Simulation summary

We ran DFT (PBEsol) on hexagonal close-packed Ti (10-11) (d_slab = 11.0 Å) and found that its workfunction is 4.10 eV. As measured, Ti (P63/mmc) has a work function of 4.33 eV (clean surface in vacuum).
When a calcium atom occupying a magnesium lattice site in tetragonal Cu4 La2 Mg1 Si3 in P-4m2 (site fraction 1/4) is calculated with hybrid DFT (HSE06), the substitution energy is 0.78 eV.
When triclinic Pt1 Ta4 in P-1 is calculated with PET-MAD-S 1.6 (machine-learned potential), the B0 is 179 GPa.
When orthorhombic Cu2 S3 Sn1 in Imm2 is calculated with DFT (PBEsol), the B0 is 79 GPa.
When tetragonal Cd1 Sn4 Te5 (110) in I4 (d_slab = 20.9 Å) is calculated with r2SCAN+SOC, the density of electronic states g(E) within roughly 0.2 eV on either side of the Fermi level is 0.092 states/eV per atom.
When tetragonal In1 Mg7 Sn2 (100) in I4/mmm (d_slab = 9.6 Å) is calculated with DFT (r2SCAN), the calculated energy band gap is 0.00 eV.
We ran DFT (r2SCAN) on a silicon atom occupying a germanium lattice site in wurtzite-stannite Cu₂HgGeS₄ in Pmn2₁ (site fraction 1/4) and found that its calculated largest eigenvalue gap in the neighborhood of the Fermi level is 0.461 eV and its calculated HOMO-LUMO energy gap ΔEHL is 0.461 eV. Experimentally, undoped Cu2HgGeS4 (high-temperature orthorhombic, Pmn21) has a band gap of 1.6 eV.
We ran DFT (r2SCAN) on orthorhombic Mo2 Nb3 Si2 V1 in Pmm2 and found that its density of electronic states g(E) within roughly 0.4 eV on either side of the Fermi level is 0.666 states/eV per atom, its arithmetic mean of the Voigt and Reuss shear moduli is 117.1 GPa, its polycrystalline Young's modulus (Hill) is 297.6 GPa, its enthalpy of mixing ΔH_mix from the P42/mmc end members V₂MoSi and Nb₂MoSi is 17.35 meV per atom, its ν (Hill average) is 0.270 and its longitudinal wave velocity of the polycrystalline aggregate is 6.879 km/s.